Calculated properties

1. rhombohedral MoTa₃Ca₃N₈ (space group R3̄m, no. 166): r²SCAN first-neighbor distance r(Ta–N) 2.11 angstrom, first-neighbor distance r(Mo–N) 2.14 angstrom, first-neighbor distance r(Ca–N) 2.41 angstrom
2. triclinic Pa₂Mn₂Li₈O₁₁ (space group P1, no. 1): r²SCAN+U calculated VBM–CBM gap 2.36 eV
3. Zr3As2P (space group Immm): r²SCAN V/N 19.8 Å³/atom
4. In4Sn4Bi (space group I4/mmm): r²SCAN DOS at the Fermi level 0.46 per eV per atom
5. monoclinic NbCrLi₄O₆ (space group C2, no. 5): HSE calculated E_g^dir 4.29 eV
6. monoclinic MgAgYTe₃ (space group P2₁/m, no. 11): r²SCAN+rVV10 slope of E_g versus pressure -46.0 meV/GPa, calculated dE_g/d ln V 2.14 eV, calculated slope of the minimum direct gap vs. ln(V/V_0) 2.35 eV, incompressibility K 46.6 GPa
7. orthorhombic GaV₄Ti (space group Cmmm, no. 65): r²SCAN magnitude of e²qQ/h at the Ga site 5.86 MHz, highest ν_NQR(Ga) 2.93 MHz
8. solongoite Ca₂B₃O₈H₄Cl: r²SCAN E_form -2.31 eV atom⁻¹
9. rhombohedral MgTl₃Na₃Cl₈ (space group R3̄m, no. 166): r²SCAN+rVV10 calculated direct gap E_g,dir with spin-orbit coupling included 3.42 eV
10. Ba2Rh3Ge (space group R-3m): r²SCAN V/N 20.4 Å³/atom
11. Ca2YZn (space group P4mm): r²SCAN magnetic moment per atom 0.22 Bohr magnetons per atom
12. Sc5Ni4Rh (space group P4/mmm): r²SCAN first-neighbor distance r(Sc–Ni) 2.73 angstrom, first-neighbor distance r(Sc–Rh) 2.77 angstrom
13. Hf2Zr3Sb3 (space group P63/mcm): r²SCAN average spin moment per Zr atom including induced moments 0.43 μ_B
14. trigonal SnInYBr₆ (space group P312, no. 149): r²SCAN+rVV10 shifted to the HSE06 gap refractive index n (λ → ∞) 2.10, optical dielectric constant 4.39, refractive index at 589 nm 2.21, long-wavelength birefringence 0.050, refractive-index anisotropy at 589 nm 0.059, Abbe number 12
15. TlHg2AlBr4 (space group P1): r²SCAN+rVV10 average electron effective mass 0.72 m₀
16. triclinic Hf₂ON₂ (space group P1, no. 1): r²SCAN calculated E_g^dir 2.52 eV, calculated E_g^SOC 2.39 eV
17. monoclinic FrH₄I₃ (space group C2/m, no. 12): r²SCAN+rVV10 shifted to the HSE06 gap principal refractive index at 589 nm (axis inclined 31° to c) 1.71, refractive index along the b axis at 589 nm 1.78, refractive index n at 46° from [100] (λ = 589 nm) 3.66
18. trigonal Al₂TaTi₃ (space group P3̄m1, no. 164): r²SCAN calculated E_g^SOC 0.00 eV
19. orthorhombic ordered CdSe₀.₂₅S₀.₇₅ (space group Pmn2₁, no. 31): r²SCAN+rVV10 electron DOS effective mass 0.14 m₀, electron effective density of states (Nc) at 300 K 1.4e+18 per cm³, CB1–CB2 separation 1.49 eV, hole effective mass 1.2 m₀, effective hole mass for density of states calculations 1.7 m₀, effective valence band density of states (300 K) 5.4e+19 per cm³
20. monoclinic HgCeK₂S₄ (space group P2/m, no. 10): r²SCAN+rVV10 shifted to the HSE06 gap principal refractive index at 589 nm (axis inclined 18° to c) 2.45, refractive index n at 38° from [100] (λ = 589 nm) 2.53, refractive index along the b axis at 589 nm 2.77
21. double perovskite RuYSr₂O₆: r²SCAN electron DOS effective mass 2.0 m₀, electron effective density of states (Nc) at 300 K 6.9e+19 per cm³, splitting between the lowest CB and the next like-spin CB 0.35 eV, hole effective mass 3.4 m₀, effective hole mass for density of states calculations 4.8 m₀, effective valence band density of states (300 K) 2.6e+20 per cm³
22. hexagonal Ga₄Pt₆Sr (space group P6̄m2, no. 187): r²SCAN average Sr Bader charge 1.42 e, average Pt Bader charge -0.71 e, average Ga Bader charge 0.70 e
23. monoclinic LaBrCl₂ (space group P2₁/m, no. 11): r²SCAN+rVV10 first-neighbor distance r(La–Cl) 2.94 angstrom, first-neighbor distance r(La–Br) 3.10 angstrom
24. hexagonal InSc₄N₃ (space group P6₃/mmc, no. 194): r²SCAN CIELAB lightness L* 66, CIE 1976 a* coordinate 1, b* 12, C*_ab 12
25. trigonal NiBaIO₆ (space group P312, no. 149): r²SCAN magnetic moment per atom 0.11 Bohr magnetons per atom
26. monoclinic UY₂Ca₃As₆ (space group C2/m, no. 12): HSE calculated E_g^dir 1.36 eV, calculated E_g^SOC 1.01 eV, calculated direct gap E_g,dir with spin-orbit coupling included 1.24 eV
27. LaPt4Sn2 (space group I4/mcm): r²SCAN V/N 20.3 Å³/atom
28. monoclinic OsPaFeO₆ (space group C2/c, no. 15): r²SCAN+U Os 5d PDOS per atom integrated over occupied states 5.3, band center ε_5d − E_VBM of occupied Os states -4.60 eV, O 2p PDOS per atom integrated over occupied states 4.8, band center ε_2p − E_VBM of occupied O states -4.04 eV
29. monoclinic PuCs₂I₄Cl₂ (space group C2/m, no. 12): r²SCAN+rVV10 magnetic moment per atom 0.00 Bohr magnetons per atom
30. cubic Ra₄LiSb₃O₁₂ (space group Im3̄m, no. 229): r²SCAN calculated VBM–CBM gap 2.23 eV
31. monoclinic C₇H₆AgClO₃ (space group C2/c, no. 15): r²SCAN+rVV10 Ag 4d PDOS per atom integrated over occupied states 9.8, band center ε_4d − E_VBM of occupied Ag states -2.46 eV, H 1s PDOS per atom integrated over occupied states 0.6, band center ε_1s − E_VBM of occupied H states -6.35 eV, C 2p PDOS per atom integrated over occupied states 2.7, band center ε_2p − E_VBM of occupied C states -4.92 eV
32. LiMgPdSn (space group F-43m): r²SCAN abs. cross section per particle volume (small sphere in water, 400–700 nm) 17 μm²/μm³, abs. cross section per particle volume (small sphere in water, 700–1350 nm) 12 μm²/μm³